At the DFT-r2SCAN level, Cd1 F6 Te1 [R-3] shows a calculated energy gap of 3.64 eV.